Simulation summary

At the r²SCAN level, LuAlSi2O7 in C2 shows an average distance from Lu to its 6 nearest neighbors of 2.253 Å and an average distance from Al to its 6 nearest neighbors of 1.935 Å.
According to HSE, Lu4S4TeSe in C2/m has an average distance from Lu to its 6 nearest neighbors of 2.756 Å.
At the r²SCAN+D3(BJ) level, Lu3ScC2Cl4 in Pm shows an average distance from Lu to its 6 nearest neighbors of 2.548 Å and an average distance from Sc to its 6 nearest neighbors of 2.500 Å.